DFT results

t-hafnia, (100) facet, 16.0 Å thin film by HSE06@PBE → calculated band gap 5.4 eV [experimental value: bulk HfO2 (phase not stated): band gap 6.07 eV]
InGaSeTe (space group #160), ultrathin sheet, 4 monolayers by HSE06@PBE (remark: doubtful) → ionization potential 5.6 eV